First-principles data

r2SCAN meta-GGA run on BaCuBi(110) slab (I41md), 6.6 Å thin film finished: mean distance to the nearest neighbour = 2.807 Å, distance between the film's outermost nuclei = 5.126 Å, shortest distance between two atoms = 2.562 Å
HSE06 hybrid DFT run on GaAlSb2 (C222) finished: calculated widest gap near the Fermi level = 1.272 eV, calculated gap between filled and empty levels = 1.272 eV
GGA-PBEsol run on LaCoC (P42/mmc), neutral H interstitial, 24-atom cell, from the pure elements finished: formation energy = -0.7 eV
HISS run on Cr5Mn(110) slab (C2/m), 10.6 Å thin film finished: work function = 3.7 eV
DFT-LDA run on Y4Zn3Ga (R-3m) finished: density of states within about 0.4 eV of the Fermi level = 0.830 states/eV per atom
GGA-PBEsol run on NbCoNiAl(110) slab (F-43m), 6.3 Å thin film finished: magnetic moment = 0.0 μB per atom
HSE06 hybrid DFT run on PtB, (11-20) film, about 9 Å thick, with Ni for the outermost Pt finished: calculated band gap = 0.0 eV
WC run on Ga4N3As (Pm), neutral nitrogen-site vacancy (site 4 of 6), 32-atom host supercell, chemical potentials taken from the elemental phases (remark: doubtful: it includes the strain energy of another functional's geometry) finished: formation energy = 3.1 eV
HSE06 hybrid DFT run on CaO, platinum-on-calcium substitution, 1 in every 16 substituted finished: calculated widest gap near the Fermi level = 2.641 eV, calculated gap between filled and empty levels = 2.641 eV, net spin moment of the cell = 2 μB, largest spin moment on one atom = 1.347 μB; vs observed: undoped CaO (Fm-3m): band gap 7.0 eV
HSE06 hybrid DFT run on Ba6O5F (C2/m), (010) surface, 11.6 Å film (remark: doubtful: it includes the strain energy of another functional's geometry) finished: surface energy = 0.7 J/m²
GW (G0W0@r²SCAN) run on La3AlGa4SnO14 (P3) finished: calculated band gap = 5.7 eV
r2SCAN meta-GGA run on Ti3Ni2Zn (P4/mmm) finished: density of states within about 0.4 eV of the Fermi level = 1.208 states/eV per atom
PBEsol+SOC run on Ta2NbMoB4 (Amm2), neutral boron-site vacancy (site 1 of 3), 24-atom host supercell, chemical potentials taken from the elemental phases finished: formation energy = 2.4 eV
GGA-PBEsol run on Pd2In3 (P-3m1), silver-on-palladium substitution, 1 in every 12 substituted finished: substitution energy = 1.1 eV
HSE06+D3(BJ) run on AgCuS6 (C2/m), two-dimensional crystal, thickness of 2 layers finished: density of states within about 0.2 eV of the Fermi level = 0.268 states/eV per atom
GGA-PBEsol run on RbHgF2Br (P21/m) (remark: without LO-TO splitting) finished: highest zone-center phonon = 403 cm⁻¹
r²SCAN+rVV10+SOC run on MgPb2SSe2 (P3m1), (11-20) surface, 4.1 Å film (remark: doubtful: it includes the strain energy of another functional's geometry) finished: surface energy = 0.3 J/m²
optB88-vdW run on MgLaPd2Ga (I-4m2), neutral antisite gallium on the lanthanum sublattice, simulation box of 25 atoms finished: density of states within about 0.4 eV of the Fermi level = 0.521 states/eV per atom
r2SCAN meta-GGA run on Sb2OS2 (Cmc21), (110) surface, 7.4 Å film finished: ionization energy = 6.0 eV
r2SCAN meta-GGA run on Ca2RuIrSn4 (Amm2), strontium-on-calcium substitution (next to 3 Ir and 10 Sn), 1 in every 8 substituted finished: lattice constant a = 7.616 Å, lattice constant b = 4.314 Å, lattice constant c = 10.98 Å, mean distance from the doped site to its 13 nearest neighbours = 3.399 Å, change in volume per atom = 1.095 %
GGA-PBEsol run on W3Mo5 (P4mm), niobium-on-molybdenum substitution (site 2 of 4), 1 in every 20 substituted finished: substitution energy = -0.3 eV
GW (G0W0@PBE) run on NaSrBi(10-10) slab (P-62m), 14.4 Å thin film finished: calculated smallest direct gap = 0.726 eV
GGA-PBEsol run on Rb2Bi2O5 (P1) finished: long-wavelength refractive index (mean over directions) = 1.988
TASK run on Pb2CdI6 (P-31m), sheet, 1 layer finished: calculated band gap = 3.6 eV
GGA-PBEsol run on Sc3Cu2Zn (P4/mmm), mercury-on-zinc substitution, 1 in every 4 substituted finished: substitution energy = -0.3 eV
PET-OMAD-S (machine-learned potential) run on In3GaAs3Sb (Pmm2), germanium-on-arsenic substitution (next to 2 Ga and 2 In), 1 in every 12 substituted finished: substitution energy = 0.8 eV
r2SCAN meta-GGA run on MgPbSSe (P-6m2), antimony-on-sulfur substitution (next to 6 Mg), 1 in every 8 substituted (remark: doubtful: the moment doesn't fit the electron count, so bands are partly filled on this k-mesh) finished: net spin moment of the cell = 0.889 μB, largest spin moment on one atom = 0.324 μB
HSE06 hybrid DFT run on Cu2ZnIn2S5 (Cm) finished: calculated band gap = 1.2 eV
HSE12 run on LuSn2(001) slab (Cmcm), 8.5 Å thin film finished: density of states within about 0.2 eV of the Fermi level = 0.426 states/eV per atom
r²SCAN+D3(BJ)-ATM+SOC run on Zn4SSe2Te (Amm2), mercury-on-zinc substitution (next to 2 Se and 2 Te), 1 in every 16 substituted (remark: doubtful: it includes the strain energy of another functional's geometry) finished: substitution energy = 1.3 eV
GGA-PBEsol run on La2ZnIrO6(010) slab (P21/c), 5.7 Å thin film finished: electron affinity = 4.2 eV
r2SCAN meta-GGA run on Mo3Pt2N (P4132), tungsten-on-molybdenum substitution, 1 in every 12 substituted finished: lattice constant a = 6.854 Å, mean distance from the doped site to its 2 nearest neighbours = 2.140 Å, change in volume per atom = 0.051 %